compound & symmetry & system & functional & remark & result \\
\hline
sapphire (Al$_{2}$O$_{3}$) & - & (Hf$_{\mathrm{Al}}$ + V$_{\mathrm{O}}$) complex, charge 0, spin 1/2, about C1 symmetry, nucleus: O with 4 Al at 1.86 to 2.02 Å, 3.01 Å from the atom with the most spin & HSE06 & - & p-projected spin magnetization within the atom's PAW sphere 0.016 electrons \\
beta-Ga2O3 & C2/m & S on O's site, charge +3, spin 1/2, on the O site with 3 Ga at a mean 1.91 Å, about C1 symmetry, nucleus: O with 1 S at 1.58 Å and 1 Ga at 2.02 Å, 1.58 Å from the atom with the most spin & HSE06 & this charge is never the stable one & p-projected spin magnetization within the atom's PAW sphere 0.146 electrons \\
wurtzite AlN & P63mc & O on N's site next to Si on Al's site, charge -1, spin 1/2, about Cs symmetry, nucleus: O with 3 Al at 1.75 to 1.82 Å, part of the defect, 2.73 Å from the atom with the most spin & HSE06 & - & p-projected spin magnetization within the atom's PAW sphere 0.011 electrons \\
baddeleyite-type HfO$_{2}$ & - & (Ca$_{\mathrm{Hf}}$ + W$_{\mathrm{Hf}}$) complex, charge -2, spin 1, about C1 symmetry, nucleus: O with 2 Hf at 2.04 to 2.09 Å and 1 W at 2.07 Å, 2.07 Å from the atom with the most spin & HSE06 & - & p-projected spin magnetization within the atom's PAW sphere 0.020 electrons \\
HfSiO4 & I41/amd & Si on Hf's site next to a vacancy of O, charge -1, spin 1/2, about C1 symmetry, nucleus: O with 2 Si at 1.66 to 1.74 Å and 1 Hf at 2.30 Å, 1.74 Å from the atom with the most spin & HSE06 & - & p-projected spin magnetization within the atom's PAW sphere 0.031 electrons \\
α-quartz SiO2 & P3221 & Hf on Si's site next to Zr on Si's site, charge -1, spin 1/2, about C1 symmetry, nucleus: O with 1 Si at 1.59 Å and 1 Zr at 1.97 Å, 1.97 Å from the atom with the most spin & HSE06 & a lower, rearranged state exists & p-projected spin magnetization within the atom's PAW sphere 0.006 electrons \\
hexagonal GaN & - & (Cd$_{\mathrm{Ga}}$ + Si$_{\mathrm{Ga}}$) complex, charge +1, spin 1/2, about C1 symmetry, nucleus: N with 3 Ga at 1.95 Å and 1 Cd at 2.27 Å, with the most spin & HSE06 & - & p-projected spin magnetization within the atom's PAW sphere 0.390 electrons \\
BN & F-43m & Fe on B's site, charge -1, spin 2, about D2d symmetry, nucleus: N with 3 B at 1.50 to 1.51 Å and 1 Fe at 1.84 Å, 1.84 Å from the atom with the most spin, mean of 4 alike & HSE06 & - & p-projected spin magnetization within the atom's PAW sphere 0.042 electrons \\
beta-Si$_{3}$N$_{4}$ & P6$_{3}$/m, No. 176 & (C$_{\mathrm{N}}$ + Si$_{\mathrm{N}}$) complex, charge -1, spin 1/2, on the N site with 3 Si at a mean 1.73 Å and the N site with 3 Si at a mean 1.73 Å, about C1 symmetry, nucleus: N with 3 Si at 1.71 to 1.75 Å, 1.75 Å from the atom with the most spin & HSE06 & this charge is never the stable one & p-projected spin magnetization within the atom's PAW sphere 0.025 electrons \\
rock-salt MgO & - & Hf$_{\mathrm{Mg}}$, charge 0, spin 1, about C2h symmetry, nucleus: O with 6 Mg at 2.10 to 2.11 Å, 3.64 Å from the atom with the most spin, mean of 4 alike & HSE06 & - & p-projected spin magnetization within the atom's PAW sphere 0.002 electrons \\
baddeleyite (ZrO$_{2}$) & - & (Nb$_{\mathrm{Zr}}$ + O$_{\mathrm{i}}$) complex, charge 0, spin 1/2, about C1 symmetry, nucleus: O with 3 Zr at 2.06 to 2.12 Å, 4.41 Å from the atom with the most spin & HSE06 & this charge is never the stable one & p-projected spin magnetization within the atom's PAW sphere 0.014 electrons \\
tetragonal TiSrO$_{3}$ & I4/mcm, No. 140 & (F$_{\mathrm{O}}$ + Mg$_{\mathrm{Ti}}$) complex, charge 0, spin 1/2, on the O site with 4 Sr and 2 Ti at a mean 2.49 Å, about C1 symmetry, nucleus: Ti with 6 O at 1.85 to 2.09 Å, 2.02 Å from the atom with the most spin & HSE06 & this charge is never the stable one; some of the distortion may be the host's own & p-projected spin magnetization within the atom's PAW sphere -0.004 electrons; d-orbital spin population in the atom's PAW sphere -0.031 electrons \\